First-principles data

We ran PET-MAD-S 1.6 (machine-learned potential) on BaY3Ru (Pmma) (remark: without LO-TO splitting) and found that its maximum zone-center phonon frequency (no LO-TO splitting) is 205 1/cm. We ran DFT-PBEsol on HfAgZn (I4mm) (remark: without LO-TO splitting) and found that its maximum zone-center phonon frequency (no LO-TO splitting) is 180 1/cm. We ran MACE-MPA-0 (machine-learned potential) on Cr4Fe (C2/m) (remark: without LO-TO splitting) and found that its maximum zone-center phonon frequency (no LO-TO splitting) is 277 1/cm. We ran PET-OMAD-S (machine-learned potential) on Ca2Ir2Ga (Immm) (remark: without LO-TO splitting) and found that its maximum zone-center phonon frequency (no LO-TO splitting) is 233 1/cm. When Ag2CdSiSe2Te2 (Fmm2) is calculated with DFT-PBEsol (remark: without LO-TO splitting), the maximum zone-center phonon frequency (no LO-TO splitting) is 368 1/cm. We ran SevenNet-l3i5 (machine-learned potential) on Mg4Sc3Ag (P4/mmm) (remark: without LO-TO splitting) and found that its maximum zone-center phonon frequency (no LO-TO splitting) is 234 1/cm. When MgLa2P2 (P4/mbm) is calculated with SevenNet-l3i5 (machine-learned potential) (remark: without LO-TO splitting), the maximum zone-center phonon frequency (no LO-TO splitting) is 298 1/cm. We ran PET-OMat-S (machine-learned potential) on Fe6Pt5Ni (Immm) (remark: without LO-TO splitting) and found that its maximum zone-center phonon frequency (no LO-TO splitting) is 244 1/cm.